Q: What does transition-state theory on ωB97M-V//r²SCAN+rVV10 give for the reaction C5H10F3OSi* + H* → C5H11F3OSi at a full inhibitor layer of (dimethylamino)dimethyl(3,3,3-trifluoropropyl)silane (bound by SiMe2(C2H4CF3)(NMe2) + H* → SiC5H10F3* + C2H7N; 1.8 per nm²) on a-Al2O3 with an OH site density of 7.2 sites/nm² (1.11 nm² cell) (remark: r2SCAN+rVV10 missed its lab check on layers' densities and losses; one patch of a glass that a learned potential made; the slab has a lower form)?
A: The Arrhenius activation energy in the forward direction at 250 °C is 1.32 eV, the log10[k₊ (s⁻¹)] for the forward reaction at 250 °C is -0.2, the common logarithm of the rate coefficient for the reverse process (per second) at 250 °C is 12.3, the activation energy from the local Arrhenius slope for gaseous product desorption at 250 °C is 1.26 eV and the log10 of the rate coefficient for desorption of the gaseous product in s⁻¹ at 250 °C is 7.5.

Task: estimate the HSE06 on r²SCAN geometries result for an O atom (bonded to 2 In and 2 Zn; 2.87 Å from the defect) at an O vacancy holding one H (charge +1; as H on metal; the missing O was bonded to 2 In and 1 Zn; nearest metals In at 2.0 Å, In at 2.1 Å, Zn at 2.2 Å, Zn at 3.1 Å and Ga at 3.2 Å) in InGaZnO4 (amorphous, low density, 5.24 g/cm³) (remark: such values missed their lab check; a learned potential made the glass).
Answer: ¹⁷O NMR quadrupolar coupling parameter C_Q -1.76 MHz

Q: What does rev-vdW-DF2//r²SCAN+rVV10 give for the reaction O-[C3H9Si]* + SiH(NMe2)3 → O-SiH(NMe2)2* + [C3H9Si]NMe2 (SiH(NMe2)3 = tris(dimethylamino)silane) at a full inhibitor layer of (dimethylamino)trimethylsilane (bound by SiMe3(NMe2) + H* → SiC3H9* + C2H7N; 2.8 per nm²), less one molecule per cell, on a-SiO2 with an OH site density of 4.1 sites/nm² (1.45 nm² cell) (remark: not checked against measurements; one patch of a glass that a learned potential made; the slab has a lower form)?
A: The transition-state energy relative to the separated reactants is 1.82 eV, the energy barrier with respect to the adsorbed state is 2.45 eV, the reaction energy to the adsorbed products, relative to the separated reactants is -0.18 eV and the reaction energy including product desorption, relative to the separated reactants is 0.07 eV.

Q: What does r²SCAN+rVV10//rev-vdW-DF2 give for the reaction Sc(Cp)* + H* → Sc* + CpH* on Al/Sc-terminated Al3Sc(111) (remark: this method puts whole depositions too far uphill)?
A: The reaction energy with each species adsorbed separately is 2.29 eV.

Task: estimate the r²SCAN-D4//ωB97X-D3(BJ) result for gaseous SiMeEt (name: ethyl(methyl)silicon) (remark: not checked against measurements).
Answer: ionization energy without geometry relaxation 7.84 eV, first adiabatic ionization energy 7.36 eV, vertical electron affinity (VEA) 0.57 eV and vertical photodetachment energy of the anion 0.77 eV

Q: What does HSE06 on r²SCAN geometries give for a Zn atom (neighbours O at 1.96, 2.03, 2.21 and 2.27 Å; H at 1.63 Å; nearest metal Ga at 3.06 Å; 1.63 Å from the defect) at interstitial H (charge -1; as H on metal; nearest metals Zn at 1.6 Å, Zn at 1.7 Å, Ga at 2.3 Å, Zn at 2.8 Å and In at 3.1 Å) in amorphous InGaZnO_x (In/Ga/Zn molar ratio 1/3/6) (remark: such values missed their lab check; a learned potential made the glass; usually not the lowest form at this charge)?
A: The C_Q(⁶⁷Zn) is 15.8 MHz and the EFG asymmetry parameter η is 0.75.

Task: estimate the r²SCAN-D4/SMD//B3LYP-D4 result for the wet-chemical oxidation of silicon by an aqueous NH3/H2O2 mixture as modeled at the Si-Si bond of the SiH(SiH3)2-SiH3 cluster (3 further explicit waters, etchant at 1 mol/L, its parts already together, multistep oxidation) (remark: this method missed its lab check).
Answer: Gibbs energy change ΔG for forming the prereaction complex from the separated reactants at 25 °C 29.1 kJ/mol, Gibbs energy of activation Δ‡G for TS1 measured from the isolated reactants (formation of the Si-O bond, 25 °C) 51.4 kJ/mol, Gibbs free energy of the intermediate (bond intact) relative to the separated reactants at 25 °C 39.7 kJ/mol, Gibbs free energy of TS2 (Si–O formation, Si–Si and O–O cleavage, H transfer) relative to the separated reactants at 25 °C 43.3 kJ/mol and ΔGPC relative to isolated reactants (T = 25 °C) -448.1 kJ/mol

Task: estimate the r²SCAN result for a Ga atom (bonded to 4 O; 3.57 Å from the defect) at an O vacancy (charge +2; the missing O was bonded to 2 In and 1 Ga; nearest metals In at 2.1 Å, In at 2.7 Å, Ga at 3.0 Å, Ga at 3.1 Å and Ga at 3.2 Å) in amorphous ternary oxide containing indium and gallium in a mole ratio of 1 to 1 (remark: not checked against measurements; a learned potential made the glass; includes a lasting rearrangement of the glass; without the cell's charged background, about 0.2 eV higher per unit of positive charge; with the core hole its sign may differ).
Answer: initial-state chemical shift of the Ga 1s binding energy from its mean in the defect-free film -0.08 eV and Ga 1s BE shift (initial state only, same atom, defective minus pristine) -0.23 eV

Q: What does ωB97M-V without VV10//ωB97X-D3(BJ) give for gaseous SiBr3I (name: tribromoiodosilane)?
A: The permanent electric dipole moment is 0.31 D.

Q: What does RPBE ΔSCF on r²SCAN+rVV10 geometries give for a C atom (in C6H6N; bonded to H and 2 C, and to Ru of the surface; C-C 1.43 to 1.44 Å, C-surface Ru 2.17 Å; one of 3 alike) of the adsorbed product of the step aniline → NHPh* + H* (aniline dissociates at a bond to H) on Ru(0001) (clean surface) (coverage 0.99 per nm²) (remark: its lab check passed, but had no case like this; the product may have lower forms)?
A: The C 1s XPS peak position on a Fermi-referenced binding-energy scale calibrated with one measured line is 284.20 eV.

Q: What does B2GP-PLYP-D3(BJ)//ωB97X-D3(BJ) give for the gas-phase dissociative ionization e⁻ + InMe2Ph → InMePh + CH3⁺ + 2 e⁻ (remark: not checked against measurements)?
A: The 0 K thermochemical limit for the reaction is 12.45 eV.

Task: estimate the RPBE on r²SCAN geometries result for Ag migration by the vacancy mechanism in WC (P-6m2) (on C's site, paired with a vacancy of C, rich limits set by the pure elements or spontaneous vacancies, ignoring other compounds) (remark: the same calculation in r2SCAN missed its lab check; an upper bound; diffusion in real samples may be far faster).
Answer: activation energy for diffusion including vacancy formation in the tungsten-rich limit 4.70 eV and activation energy for diffusion including vacancy formation in the carbon-rich limit 5.11 eV

Q: What does LAK give for the Nb-Rh compound NbRh (Pmma) (r2SCAN structure, axes b < c < a)?
A: The ballistic conductance per unit area across the (001) plane is 0.892 ×10¹⁵ S/m², the ballistic conductance per unit area across the (100) plane is 0.678 ×10¹⁵ S/m², the ballistic conductance per unit area across the (010) plane is 0.962 ×10¹⁵ S/m², the ballistic conductance per unit area across the (110) plane is 0.969 ×10¹⁵ S/m², the ballistic conductance per unit area across the (101) plane is 0.881 ×10¹⁵ S/m² and the ballistic conductance per unit area across the (011) plane is 1.02 ×10¹⁵ S/m².

Q: What does HSE06 on r²SCAN+rVV10 geometries give for a free-standing (100) film of 4 cation layers cut from body-centred tetragonal (P42/mnm) AlN (indexed on a 5.3 × 5.3 × 3.1 Å cell, bare) (remark: not checked against measurements; the k-mesh can miss a band edge)?
A: The ionization energy averaged over both surfaces is 6.27 eV, the depth of the conduction band minimum below the vacuum level, averaged over both faces is 1.93 eV and the calculated band gap (counting any surface states) is 4.34 eV.

Q: What does HSE06 give for Se_N in β-silicon nitride (in its lowest form at each charge) (remark: a doubtful state; its two charges lie on unlike sites or axes; a charge isn't stable at this strain; not checked against measurements)?
A: The (+1/-1) charge transition level above the VBM at -2% biaxial strain in the (001) plane is 4.015 eV.

Q: What does r²SCAN+rVV10 give for the reaction Si-H + CH3OH → Si-OCH3 + H2 of one molecule with one Si-H bond in amorphous hydrogenated silicon nitride (SiN:H) with 20 atomic percent hydrogen (simulation cell Si44N62H26) (at one 1.47 Å bond picked as typical, with the attacked Si bonded to H at 1.47, N at 1.70, N at 1.73 and N at 1.78 Å, and the leaving H to 1 Si) (remark: not checked against measurements; the glass is a bond-switching model)?
A: The E(pre-reaction complex) − E(empty glass) − E(free molecule) is 0.40 eV.

Q: What does PBE0-D3(BJ) on r²SCAN+rVV10 geometries give for the reaction Si-H + HF → Si-F + H2 of one molecule with one Si-H bond in Si40C44H60 model of a-SiC:H at 42 at% H (at the bond with the lowest transition state found) (remark: barely checked against measurements; the glass is a bond-switching model; probably about 0.2 eV too low, to judge by coupled cluster on molecules)?
A: The ETS − E(lowest state of the molecule beside the bond) is 1.28 eV.

Q: What does rev-vdW-DF2 give for one aluminum atom incorporated on the molybdenum sublattice of tetragonal MoSi2 at 3.1 Å below the silicon-terminated (112) face (remark: this method missed its lab check on pure metals)?
A: The ΔE_sub (Al from Al(s), Mo to Mo(s)) is 2.51 eV and the segregation energy ΔE_seg referenced to a like site 5.0 Å beneath the surface (negative values favour this site) is -0.28 eV.

Task: estimate the HSE06 on r²SCAN+rVV10 geometries result for antipolar orthorhombic (Pbca) ZrO2 with Sn on 6.25% of the cation sites and uncompensated vacancies on 3.12% of the O sites (stress-free, one quasi-random Zr30Sn2O62 cell) (remark: not checked against measurements).
Answer: highest occupied level relative to that of the polar Pca2_1 phase, aligned at the anions -0.05 eV and lowest unoccupied level relative to that of the polar Pca21 phase, aligned at the anions 0.03 eV

Task: estimate the HSE06 result for interstitial H in amorphous In-Ga-Zn oxide (In:Ga:Zn = 3:1:2) (mean over 6 sites with 3 In around the hydroxyl's O) (remark: a learned potential made the glass; not checked against measurements).
Answer: lowest barrier for a single proton hop to another O in the +1 charge state 0.74 eV

Q: What does optB88-vdW//rev-vdW-DF2 give for the elementary step NH3* + I* → NH2* + HI* on Al/Ir-terminated IrAl(110) (remark: the same calculation in rev-vdW-DF2 missed its lab check)?
A: The activation energy relative to the separately adsorbed reactants is 1.67 eV.

Q: What does DD-RSH-CAM give for Pd on Hf's site in monoclinic HfO2 (P21/c)?
A: The Pd–O nearest-neighbour bond length for charge 0 is 1.91 Å, the Δr(Pd) from the lattice site, q = 0 is 0.29 Å, the Pd–O nearest-neighbour bond length for charge -1 is 1.95 Å, the Δr(Pd) from the lattice site, q = -1 is 0.30 Å, the Pd–O nearest-neighbour bond length for charge -2 is 1.95 Å and the Δr(Pd) from the lattice site, q = -2 is 0.78 Å.

Task: estimate the r²SCAN result for Si-site B at the Σ11 symmetric tilt grain boundary with (113) boundary plane and [1-10] tilt axis in fluorite NiSi2 (substituting for Si 1.1 Å from the boundary plane, one solute atom per 0.72 nm²) (remark: not checked against measurements; the solute relaxes over 1 Å off that site).
Answer: ΔE_seg from a substitutional site in bulk NiSi2 (negative = attractive) -0.33 eV

Task: estimate the r²SCAN-D4//ωB97X-D3(BJ) result for an intermediate of the gas-phase reaction Al(CH3)3 + Si(OH)3(Si(OH)3) → Al(Si(OH)3)(CH3)2 + Si(OH)3(CH3) (singlet, whose only reacting bonds are the old Si-Si and the new Si-C; second reactant: a molecular model of an oxygen vacancy, which is an Si-Si bond; surface modeled: silica) (remark: not checked against measurements).
Answer: enthalpy minus the summed enthalpies of the isolated reactants, all at 298 K -86.4 kJ/mol

Task: estimate the a mean-field microkinetic model on r²SCAN+rVV10//rev-vdW-DF2 (worse than guessing on published processes) result for thermal atomic layer deposition of Mo3Si from Mo(PF3)6, followed by SiCl4 and then H2, on the Si-terminated Mo3Si(110) surface (doses: 10 Pa for 2 s then 100 Pa for 10 s then 100 Pa for 10 s, with 5 s purges) (remark: this model missed its lab check; no growth of Mo3Si; that may be false, as this functional puts deposition too far uphill; not yet steady).
Answer: net Mo growth per cycle at 100 °C 0.00 atoms/nm² and net Si growth per cycle at 100 °C 0.00 atoms/nm²

Task: estimate the ωB97M-V/SMD//B3LYP-D4 with no outer waters result for aqueous [Fe(C4H5NO4)(H2O)3]⁺ (octahedral, sextet, ligand bound by 1 amine N and 2 carboxyl O; ligand, in any protonation state: L-aspartate).
Answer: minimum Wiberg bond order between Fe and a carboxyl O of the ligand 0.36, highest Fe–O(carboxyl) Wiberg bond order 0.41, Fe–N(amine) Wiberg bond index 0.29, WBI_min(Fe–OH2) 0.20 and largest Fe–O(water) Wiberg bond index 0.21

Task: estimate the r²SCAN result for S_C in carbon (Fd-3m) (in its lowest form at each charge).
Answer: relaxation volume in charge state +1 with the Fermi level at the valence band maximum 8.2 Å³, relaxation volume ΔV_rel of the +1 charge state, Fermi energy at the conduction band edge 9.1 Å³, ∂E^f/∂ε_biax, (001) plane, tensile ε > 0, q = +1, EF = VBM -414 meV/%, strain derivative of the defect formation energy for uniaxial stress along [110] (tensile strain positive), charge state +1, EF at the VBM, minimum over defect orientations -227 meV/% and maximum strain derivative of the defect formation energy over orientations, uniaxial tension along [110], charge state +1, Fermi level at the VBM -181 meV/%

Task: estimate the HSE06 result for a N_O-V_O pair in sinoite (disilicon dinitride oxide) (charge 0, spin 1/2, about Cs symmetry, nucleus: Si with 1 O at 1.63 Å and 3 N at 1.72 Å, 4.16 Å from the atom with the most spin, mean of 2 alike) (remark: the isotropic part lacks core polarization).
Answer: A_iso(²⁹Si) -6.30 MHz and anisotropic part b of the silicon-29 hyperfine interaction (where A∥ = a + 2b) -0.82 MHz

Task: estimate the HSE06-D3(BJ)//r²SCAN+rVV10 with a ωB97M-V cluster correction result for the etch step (*Si)GeH3 + *Si-H → *Si + *Si + GeH4(g) (GeH4 leaving, with a neighbour's H; once the site has reacted with 2 H2) on (100) surface of Si0.5Ge0.5 in the 2×1 reconstruction with one H at each end of every dimer (at the Ge that starts bonded to H at 1.53, H at 1.53, H at 1.54 and Si at 2.39 Å, whose 2.39 Å bond breaks, 1.22 nm² cell) (remark: r2SCAN+rVV10 missed its lab check on desorption; may include the relief of strain in an etched pit; one random arrangement of the alloy).
Answer: reaction energy ΔE with the products at infinite separation 2.29 eV and E_des of the gaseous product 0.36 eV

Task: estimate the rev-vdW-DF2 result for the reaction Ru(cyclo[CH2CHCHCHCHCH])(C6H6)* → Ru(C6H6)* + cyclo[CH2CHCHCHCHCH]* on Ru/Si-terminated CsCl-type RuSi(110).
Answer: Ru-C bond length in the transition state (breaking bond) 3.52 Å, modulus of the imaginary harmonic frequency of the transition structure on a rigid slab 42 cm^-1, q_ads(TS), net Bader charge -0.60 e and zero-point energy correction to the forward activation energy -0.07 eV

Q: What does HSE06 on r²SCAN+rVV10 geometries give for wurtzite Al0.67Sc0.33N with 16.7% Ga on the cation sublattice ((0001) film at -2% biaxial strain, one quasi-random Al24Sc16Ga8N48 cell, uniform polarization reversal through the layered hexagonal structure)?
A: The calculated band gap (at the transition state) is 2.86 eV.

Q: What does transition-state theory on RPBE with r²SCAN+rVV10's prefactor give for a Si adatom on Ag(111) (remark: the same calculation in r2SCAN+rVV10 missed its lab check on barriers; the prefactor is assumed, and may be tenfold off)?
A: The rate constant kex(25 °C) per path for exchange with a surface atom is 2e+06 s⁻¹, the rate constant kex(100 °C) per path for exchange with a surface atom is 3.6e+07 s⁻¹, the rate constant kex(250 °C) per path for exchange with a surface atom is 9.7e+08 s⁻¹ and the rate constant kex(400 °C) per path for exchange with a surface atom is 6e+09 s⁻¹.